Calculated properties

* YScCu2O4 (P-3m1), Ag substituting for Cu, 1 in 8: r²SCAN (remark: doubtful: it includes the strain energy of another functional's geometry) substitution energy 0.52 eV
* Ni5Si (P-62m, hexagonal), substitutional Mn impurity at the Ni site (next to 9 Ni and 3 Si), 1 in 30: SevenNet-0 (machine-learned potential) substitution energy 0.12 eV
* BaAu3Ga2 (P6/mmm), Hg substituting for Au, 1 in 18: r2SCAN+SOC (remark: doubtful: it includes the strain energy of another functional's geometry) substitution energy 0.48 eV
* Ti (P6/mmm, hexagonal), substitutional Bi impurity (11-fold site), 1 in 36: SevenNet-l3i5 (machine-learned potential) substitution energy -0.69 eV